Calculations on the As-F pair (As_Si–F_i) in quartz (silica) (#154) (charge -1, spin 1/2, about C1 symmetry, nucleus: O with 1 Si at 1.59 Å and 1 As at 1.85 Å, 1.85 Å from the atom with the most spin) with r²SCAN on HSE06 geometries (remark: this charge is never the stable one; the sign means little, as η is near 1) yield a quadrupole coupling eQVzz/h of ¹⁷O of -5.33 MHz.